Formula; Space group; Case; Theory; Remark; Result
orthorhombic GaCl; Cmcm, no. 63; +1.6% strain along the [001] axis, no transverse cell relaxation; r2SCAN+D3(BJ); doubtful: it relaxed to a cell whose proportions differ from the given one's by over 8%; "energy difference ΔE with respect to the unstrained lattice 1.067 meV atom⁻¹; uniaxial stress (tension positive) 1.354 GPa"
tetragonal CuIn₂AsSe₂; I4̄m2, no. 119; (001)-plane biaxial strain: +1.5%; MACE-MPA-0 (machine-learned potential); -; "energy difference ΔE with respect to the unstrained lattice 2.009 meV atom⁻¹; direction-averaged in-plane stress σip (positive for tension) 0.795 GPa"
trigonal CsAgHfF₆; P312, no. 149; +6.75% shear deformation between [11̄00] and [112̄0]; PET-OMat-S (machine-learned potential); -; "energy difference ΔE with respect to the unstrained lattice 1.559 meV atom⁻¹; shearing stress 0.328 GPa"
orthorhombic Ru₂PtNi; Cmmm, no. 65; (100)-plane biaxial strain: +1.6%; MACE-MPA-0 (machine-learned potential); -; "energy difference ΔE with respect to the unstrained lattice 10.08 meV atom⁻¹; direction-averaged in-plane stress σip (positive for tension) 7.155 GPa"
orthorhombic LaLuCo₂Si₂; Imma, no. 74; -2.4% strain applied along the [100] axis; PET-OMat-S (machine-learned potential); -; "energy difference ΔE with respect to the unstrained lattice 1.076 meV atom⁻¹; uniaxial stress (tension positive) -2.589 GPa"
CaGeO₃ perovskite; Pnma, no. 62; (100)-plane biaxial strain: -1.5%; PET-MAD-S 1.6 (machine-learned potential); -; "energy difference ΔE with respect to the unstrained lattice 6.213 meV atom⁻¹; direction-averaged in-plane stress σip (positive for tension) -6.514 GPa"
2H-MoTe2; P63/mmc; +1.5% shear strain between [1-100] and [0001]; rVV10; -; "energy difference ΔE with respect to the unstrained lattice 0.316 meV atom⁻¹; shearing stress 0.236 GPa"
rhombohedral InGa₆P₅As₂; R3m, no. 160; -2.25% strain along the [112̄0] axis, no transverse cell relaxation; PBEsol; -; "energy difference ΔE with respect to the unstrained lattice 5.083 meV atom⁻¹; uniaxial stress (tension positive) -3.429 GPa"